First-principles data

[r2SCAN] AlB2-type ScB₂ (P6/mmm, #191), Mg-for-Sc substitution (MgSc), site fraction 1/8: substitution energy E_sub = 2.31 eV
[HSE06] IrPTe (Pca2₁, #29), As-for-P substitution (AsP), site fraction 1/8 (remark: doubtful: it includes the strain energy of another functional's geometry): substitution energy E_sub = 0.25 eV
[PBEsol] La₃ScO₆ (Cmc2₁, #36), H-for-O substitution (HO) (site 1 of 4), site fraction 1/24 (remark: doubtful: the cells may differ in a second way, such as a distortion that only some of them made, so their differences needn't come from the stated change): substitution energy E_sub = 5.72 eV
[r2SCAN+SOC] Hf3ZrBi2P2 (P3m1), Ta substituting for Zr, 1 in 4 (remark: doubtful: it includes the strain energy of another functional's geometry): substitution energy E_sub = 1.83 eV
[r2SCAN] HfMnIr₂ (Fm-3m, #225), Ru-for-Ir substitution (RuIr), site fraction 1/16: substitution energy E_sub = 0.31 eV
[LDA] Mg₃Ag₄Al (I4/mmm, #139), Cd-for-Mg substitution (CdMg) (14-fold site), site fraction 1/15 (remark: doubtful: it includes the strain energy of another functional's geometry): substitution energy E_sub = 0.35 eV
[HSE06+D3(BJ)] HfZrTiS₆ (P3m1, #156), P-for-S substitution (PS) (site 1 of 6), site fraction 1/24 (remark: doubtful: it includes the strain energy of another functional's geometry): substitution energy E_sub = 3.19 eV
[LAK] NaInSe2 (R-3m), Hg substituting for In, 1 in 7 (remark: doubtful: it includes the strain energy of another functional's geometry): substitution energy E_sub = 3.00 eV
[HSE06] Pt2Te3 (C2/m), W substituting for Pt (next to 3 Pt and 3 Te), 1 in 12 (remark: doubtful: it includes the strain energy of another functional's geometry): substitution energy E_sub = 2.25 eV
[OFR2] Ta3Mo2 (I4/mmm), Mn substituting for Mo, 1 in 10 (remark: doubtful: it includes the strain energy of another functional's geometry): substitution energy E_sub = 0.06 eV
[r2SCAN+SOC] Ti₃Nb₁₃ (Amm2, #38), Sc-for-Nb substitution (ScNb) (site 3 of 7), site fraction 1/26 (remark: doubtful: it includes the strain energy of another functional's geometry): substitution energy E_sub = 0.52 eV
[AM05] ordered In₀.₇₅Ga₀.₂₅As₀.₆₂₅Sb₀.₃₇₅ (Pm, #6), Te-for-Sb substitution (TeSb) (next to 1 Ga and 3 In), site fraction 1/6 (remark: doubtful: it includes the strain energy of another functional's geometry): substitution energy E_sub = -0.16 eV